Computed values

Task: estimate the AM05 result for a neutral Cu-on-Ni antisite in NiCuAl2 (P4/mmm) (32-atom cell).
Answer: electronic density of states near the Fermi level (within about 0.4 eV) 0.229 states/eV per atom

Task: estimate the DFT (PBE) result for a neutral Cu-on-P antisite defect (CuP) in Cu3P (cuprous phosphide) (P-3c1) (24-atom simulation cell).
Answer: electronic density of states near the Fermi level (within about 0.4 eV) 0.253 states/eV per atom

Q: What does rev-vdW-DF2 give for V3S4 (trivanadium tetrasulfide) (P63/m)?
A: The electronic density of states near the Fermi level (within about 0.4 eV) is 0.593 states/eV per atom.

Task: estimate the DFT (PBE) result for a Cl dopant on a C site (ClC) in hexagonal tungsten monocarbide (1 in every 18 substituted).
Answer: electronic density of states near the Fermi level (within about 0.4 eV) 0.137 states/eV per atom

Q: What does DFT (PBE) give for a neutral Zn-site vacancy (VZn) in Mg6Zn2BN (P4/mmm) (40-atom simulation cell)?
A: The electronic density of states near the Fermi level (within about 0.4 eV) is 0.378 states/eV per atom.

Q: What does PBE+D3(BJ) give for a neutral In vacancy in rock-salt InN (Fm-3m) (32-atom cell) (remark: doubtful)?
A: The electronic density of states near the Fermi level (within about 0.4 eV) is 0.390 states/eV per atom.

Task: estimate the SCAN result for W substituting for Ta in TaAl3 (Cmmm) (1 in 9).
Answer: electronic density of states near the Fermi level (within about 0.4 eV) 0.456 states/eV per atom

Task: estimate the rSCAN result for Ti2ZrCN2 (P3m1).
Answer: electronic density of states near the Fermi level (within about 0.4 eV) 0.346 states/eV per atom

Task: estimate the LAK result for a neutral Li-on-Sn antisite defect (LiSn) in LiRuSn4 (I4/mcm) (24-atom simulation cell).
Answer: electronic density of states near the Fermi level (within about 0.4 eV) 0.397 states/eV per atom

Q: What does r²SCAN+rVV10 give for a neutral Sn-on-Ge antisite defect (SnGe) (site 5 of 6) in SnGe3 (P3m1) (32-atom simulation cell) (remark: doubtful)?
A: The electronic density of states near the Fermi level (within about 0.4 eV) is 0.116 states/eV per atom.

Q: What does DFT (PBE) give for Ge substituting for Al (next to 9 Al and 4 Rh) in RhCuAl6 (P4/mmm) (1 in 24) (remark: doubtful)?
A: The electronic density of states near the Fermi level (within about 0.4 eV) is 0.407 states/eV per atom.

Q: What does DFT-LDA give for a B dopant on a C site (BC) in zirconium sulfocarbide MAX phase (P63/mmc) (1 in every 8 substituted)?
A: The electronic density of states near the Fermi level (within about 0.4 eV) is 0.214 states/eV per atom.

Task: estimate the LDA (VWN) result for AgAl6 (C2/m).
Answer: electronic density of states near the Fermi level (within about 0.4 eV) 0.381 states/eV per atom

Task: estimate the DFT (PBE) result for a C dopant on a N site (CN) (next to 6 Ti) in Ti3Cr2N5 (R-3m) (C doping level: 6.67%) (remark: not the ground state).
Answer: electronic density of states near the Fermi level (within about 0.4 eV) 0.451 states/eV per atom, spin polarisation near the Fermi level 19.06 %, total spin moment per cell 14.93 μ_B and highest spin magnetic moment among all atomic sites 2.172 μ_B

Q: What does PBE+rVV10L give for In4ScAlAs2N4 (P3m1)?
A: The electronic density of states near the Fermi level (within about 0.4 eV) is 0.239 states/eV per atom.

Q: What does DFT (PBEsol) give for a neutral Mo-on-Be antisite (site 1 of 2) in C14 Be2Mo (P63/mmc) (36-atom cell)?
A: The electronic density of states near the Fermi level (within about 0.4 eV) is 0.311 states/eV per atom.

Task: estimate the r2SCAN meta-GGA result for a P dopant on a Ge site (PGe) (site 3 of 5) in SnGe (Imm2) (1 in every 15 substituted).
Answer: electronic density of states near the Fermi level (within about 0.4 eV) 0.130 states/eV per atom

Task: estimate the GFN1-xTB (tight binding) result for Si2CGe (R3m).
Answer: electronic density of states near the Fermi level (within about 0.4 eV) 0.137 states/eV per atom

Task: estimate the r2SCAN meta-GGA result for a Ni dopant on a Co site (NiCo) in CoB (cobalt monoboride) (Pnma) (1 in every 16 substituted).
Answer: electronic density of states near the Fermi level (within about 0.4 eV) 0.273 states/eV per atom

Q: What does DFT (PBE) give for umangite (Cu3Se2) (remark: doubtful: the average over energy may be far from the value at the Fermi level itself, and can even change the other way)?
A: The electronic density of states near the Fermi level (within about 0.4 eV) is 0.552 states/eV per atom.

Q: What does PBE+D3(BJ) give for Cu2Sb (P4/nmm)?
A: The electronic density of states near the Fermi level (within about 0.4 eV) is 0.302 states/eV per atom.

Q: What does LAK give for neutral C in an interstitial position (C_{i}) in Zn2La (Fd-3m) (24-atom simulation cell)?
A: The electronic density of states near the Fermi level (within about 0.4 eV) is 0.529 states/eV per atom.

Q: What does r2SCAN meta-GGA give for a S dopant on an O site (SO) (site 1 of 3) in Ba2YCu3O8 (P4/mmm) (S doping level: 6.25%)?
A: The electronic density of states near the Fermi level (within about 0.4 eV) is 0.484 states/eV per atom.

Task: estimate the DFT (PBE) result for an Al dopant on a Cd site (AlCd) (next to 6 Se) in Cd3SSe2 (P-3m1) (1 in every 12 substituted).
Answer: electronic density of states near the Fermi level (within about 0.4 eV) 0.080 states/eV per atom

Task: estimate the DFT (PBEsol) result for Mg substituting for Mn in Cu2Sb-type MnAlGe (P4/nmm) (12.5% Mg).
Answer: electronic density of states near the Fermi level (within about 0.4 eV) 0.479 states/eV per atom, spin polarisation near the Fermi level -24.58 %, total spin moment per cell 13.21 μ_B and highest spin magnetic moment among all atomic sites 2.039 μ_B

Q: What does DFT (PBEsol) give for P substituting for Si (site 2 of 2) in TaSi4C5 (Imm2) (25% P)?
A: The electronic density of states near the Fermi level (within about 0.4 eV) is 0.235 states/eV per atom.

Task: estimate the r2SCAN meta-GGA result for a neutral vanadium-site vacancy (v_{V}) in WVS3Se (P3m1) (24-atom simulation cell).
Answer: electronic density of states near the Fermi level (within about 0.4 eV) 0.322 states/eV per atom

Task: estimate the DFT (PBE) result for In2AsSb (R-3m).
Answer: electronic density of states near the Fermi level (within about 0.4 eV) 0.533 states/eV per atom

Task: estimate the r2SCAN meta-GGA result for a neutral W-site vacancy (VW) (next to 2 Ge and 4 Si) in W2SiGe (Pmm2) (32-atom simulation cell).
Answer: electronic density of states near the Fermi level (within about 0.4 eV) 0.435 states/eV per atom

Q: What does vdW-DF-C09 give for Nb2TiVSe8 (C2/m)?
A: The electronic density of states near the Fermi level (within about 0.4 eV) is 0.600 states/eV per atom, the spin polarisation near the Fermi level is 26.43 % and the highest spin magnetic moment among all atomic sites is 1.504 μ_B.

Task: estimate the DFT (PBE) result for Mo substituting for Nb in C11b NbSi2 (I4/mmm) (1 in 9).
Answer: electronic density of states near the Fermi level (within about 0.4 eV) 0.311 states/eV per atom

Task: estimate the rSCAN result for TaB2 (tantalum diboride) (Cmmm).
Answer: electronic density of states near the Fermi level (within about 0.4 eV) 0.313 states/eV per atom